DFT results

r2SCAN+U run on Ca2CrVO7 (space group No. 8) (remark: without LO-TO splitting) finished: highest zone-center phonon = 923 cm-1
r2SCAN+rVV10 run on RhPS4 (space group No. 2), temperature: 600 K finished: cubic forces at classical thermal displacements percent of harmonic = 22, four phonon percent of heat carrying phonons scattering = 13, tunnelling percent of conductivity = 5
HSE06 run on ZrTi2O6 (space group No. 8) finished: electronic permittivity = 4.90, refractive index = 2.21, birefringence = 0.096, reflectance below the gap = 0.143, electronic polarisability = 14.0 Å³ per formula unit
r2SCAN run on Sr2Cu2ZnO2S2 (space group I4/mmm) finished: formation energy = -1.65 eV/atom
HSE06 + spin-orbit coupling run on BiAlAsO6 (space group No. 163), conduction electrons finished: highest power factor over relaxation time (300 K) = 16 ×10¹⁰ W/(m K² s), highest power factor over relaxation time (600 K) = 3.6 ×10¹⁰ W/(m K² s)
r2SCAN + spin-orbit coupling run on chalcopyrite LiGaTe2 (space group No. 122) finished: undoped conductivity over relaxation time (a, 900 K) = 9.3e-05 ×10¹⁸ per Ω m s, undoped conductivity over relaxation time (c, 900 K) = 8.7e-05 ×10¹⁸ per Ω m s
r2SCAN run on LaInO3 (space group No. 11), temperature: 300 K finished: lattice thermal conductivity (a) = 5.7 W/(m K), lattice thermal conductivity (b) = 8.7 W/(m K), lattice thermal conductivity (c) = 3.7 W/(m K)
r2SCAN run on zircon-type EuCrO4, temperature: 600 K finished: lattice thermal conductivity = 3.0 W/(m K), isotopically pure lattice thermal conductivity = 3.0 W/(m K), lattice thermal conductivity in 100 nm grains = 2.4 W/(m K), lattice thermal diffusivity = 1.1 mm²/s, isochoric heat capacity = 2.66 MJ/(m³ K), heat capacity weighted anharmonic linewidth percent of frequency = 5.9